First-principles data

rutile GeO2 in P42/mnm, W on Ge's site next to a vacancy of Ge, in the lowest form on its migration path by DFT-r2SCAN (remark: not checked against measurements) => algebraically smallest eigenvalue of Pij, the elastic dipole tensor, in the -2 charge state with EF at the valence-band edge (positive if the crystal expands) 6.4 eV, P2 (principal elastic dipole components ordered P1 ≤ P2 ≤ P3, positive = expansive), q = -2, EF = E_VBM 18.6 eV, P1 in the -2 charge state for EF = Ev (elastic dipole principal values ordered P1 ≥ P2 ≥ P3, positive for dilatation of the crystal) 18.8 eV
reaction of adsorbed Ru(CH2CHCHCH2)(CO)3 with adsorbed O to give adsorbed Ru(CH2CHCHCH)(CO)3 and adsorbed OH on Ru(0001) pre-covered with 10.1 O atoms per nm², 1.59 nm² cell by RPBE//rev-vdW-DF2 (remark: the clean surface's cell may differ in width; it binds differently on the clean surface) => difference in gas-referenced transition-state energy between the covered and clean surfaces (covered − clean) 2.05 eV
pristine Rh(111), band of the bend of CH bonded to two C and Rh (mixed with the C-C stretch of CH bonded to two C and Rh; the highest in wavenumber of 6 such; 2 modes per cell) at the reacting site after the step RuCp2 → Ru(C5H5)* + C5H5*, 1.0 nm² cell by DFT-PBEsol (remark: such values missed their lab check in r2SCAN+rVV10; the product may have lower forms) => intensity-weighted band centre (harmonic) 1329 cm⁻¹
a shorted capacitor of wurtzite Zn0.67Mg0.33O (0001) between Pd(111) electrodes, 8 cation planes thick, ordered alloy with zigzag chains of the rarer cation, fcc Pd strained to fit the film, abrupt single-domain model, at the interface that the polarization points away from by r2SCAN+rVV10 (remark: not checked against measurements) => O(film)–Pd(electrode) contacts per unit interface area 11.0 per nm², shortest distance from a film oxygen atom to an electrode palladium atom 2.17 Å, average O(film)–Pd(electrode) contact distance 2.18 Å, Zn(film)–Pd(electrode) contacts per unit interface area 14.7 per nm², shortest distance from a film zinc atom to an electrode palladium atom 2.68 Å, average Zn(film)–Pd(electrode) contact distance 2.99 Å
orthorhombic Pmc2₁ MgZnO2 with Ce at 2.6×10²¹ cm⁻³ on 12.5% of Mg sites, ordered alloy, periodic array of neutral dopants, at the undoped r2SCAN lattice, no spin-orbit coupling by DFT-r2SCAN (remark: not checked against measurements) => projection of the CBM state onto Ce 5.3 %, spin splitting at the bottom of the conduction band (E_minority − E_majority) 0.036 eV
α-cristobalite SiO2(101) with 4.9 single silanols per nm², band of the twist of CH2 bonded to C and N (mixed with the rock of CH3 bonded to C; wag of CH2 bonded to C and N; 6 modes per cell) at the reacting site after the step O-H* + Hf(NEt2)4 → O-Hf(NEt2)3* + HNEt2, 1.6 nm² cell by DFT-PBEsol (remark: such values missed their lab check in r2SCAN+rVV10; the product may have lower forms) => intensity-weighted band centre (harmonic) 1264 cm⁻¹
diffusion of the interstitial O along the (114)[1-10] symmetric tilt grain boundary in C11b WSi2 by RPBE (remark: not checked against measurements) => migration energy along [1-10] 1.80 eV, migration energy along [22-1] 1.80 eV, minimum migration barrier over directions, relative to the bulk value 0.92 eV, migration barrier in the easiest direction minus the bulk's, plus the segregation energy -1.56 eV
gaseous InMe(NHtBu), name: (tert-butylamido)(methyl)indium by binary-encounter-Bethe (BEB) theory on G0W0 levels//ωB97X-D3(BJ) (remark: not checked against measurements) => electron kinetic energy at the ionisation cross-section peak (E_peak) 72 eV
AlN (aluminum nitride), Ca substitutional on Al next to a Li substitutional on Al (Ca_Al–Li_Al), charge -2, spin 1/2, about Cs symmetry, nucleus: Ca with 5 N at 2.16 to 2.78 Å, part of the defect, 2.16 Å from the atom with the most spin by DFT-HSE06 => ⁴³Ca quadrupolar coupling constant CQ 2.01 MHz, η 0.46, Voronoi spin population of the atom 0.043 electrons, net s-electron spin within the atom's projector augmented-wave sphere 0.007 electrons, p contribution to the site's PAW-sphere spin magnetisation 0.012 electrons, d-projected spin magnetization within the atom's PAW sphere 0.028 electrons
hexagonal lanthanum oxide, Zr substitutional on La next to the O self-interstitial (Zr_La–O_i), charge 0, spin 1/2, about Cs symmetry, nucleus: Zr with 5 O at 2.01 to 2.13 Å, part of the defect, 3.33 Å from the atom with the most spin by PBEsol on HSE06 geometries (remark: this charge is never the stable one; the isotropic part is numerically unsure by about 3 MHz; the isotropic part lacks core polarization) => ⁹¹Zr Fermi contact term A_iso 1.79 MHz
NbC (niobium carbide) in Fm-3m, No. 225, Rh diffusion by exchange with a vacancy, on C's site, paired with a vacancy of C by DFT-r2SCAN (remark: not checked against measurements; activation energies built on it missed their lab check) => 3D migration barrier 2.78 eV, E_saddle,max (solute hops) − E_min (solute–vacancy pair) 1.79 eV
interstitial F in amorphous In-Ga-Zn oxide (In:Ga:Zn = 1:3:2), at a site where it rests at charge -1 as a fluoride ion, with F bonded to Ga at 2.00 Å, In at 2.24 Å, Fermi level at the conduction band minimum, against ½F2 by DFT-r2SCAN (remark: a learned potential made the glass; not checked against measurements; one site in one model) => formation energy in charge state -1 -3.60 eV